Calculated properties

an unsupported (111) nanosheet comprising 2 cationic layers of orthorhombic Pca21-ZrO2 (c as the polar axis, unpassivated) was studied in r2SCAN+rVV10 (remark: not checked against measurements; includes the effect of the field from its faces' net charge), where its surface excess energy per unit area relative to the parent crystal, averaged over both sides equals 1.452 J m⁻² and its E_rel (reference: bulk monoclinic P21/c) equals 1071.8 meV per cation.

an unsupported (011) nanosheet comprising 8 cationic layers of orthorhombic Pca21-Hf0.5Zr0.5O2 (polar axis c, Hf and Zr in alternate planes, with 1 × (3 O replaced by 2 N) on each face per 37 Å² cell) was studied in one-shot HSE06 on r2SCAN+rVV10 orbitals and geometries (remark: not checked against measurements; includes the effect of the field from its faces' net charge), where its surface excess energy per unit area, averaged over the top and bottom surfaces and referenced to the crystal and free NH3 and H2O at 0 K equals 3.196 J m⁻² and its energy above the monoclinic bulk (space group P21/c), with NH3 and H2O referenced to the free molecules at 0 K equals 1000.8 meV per cation.

Within r2SCAN+rVV10, a free-standing (001) film of 12 cation layers cut from polar orthorhombic (Pca21) HfO2 (polar axis c, bare, faces named by its polarization as cut) (remark: not checked against measurements; the film left that phase as it relaxed, and what it became depends on the search; the phase may yet survive in DFT; a lower form may have been missed) is found to have a surface excess energy per unit area relative to the parent crystal, averaged over both sides of 2.140 J m⁻², an E_rel (reference: bulk monoclinic P21/c) of 336.4 meV per cation and a vacuum-level shift on going from the negatively to the positively polarised face of 0.02 eV.

a free-standing (10-11) film of 2 cation layers cut from hexagonal (P-3m1) La2O3 (indexed on a 3.9 × 3.9 × 6.1 Å cell, bare) was studied in PBEsol in Quantum ESPRESSO on r2SCAN+rVV10 geometries (remark: not checked against measurements; the film left that phase as it relaxed, and what it became depends on the search), where its surface excess energy per unit area relative to the parent crystal, averaged over both sides equals 0.694 J m⁻².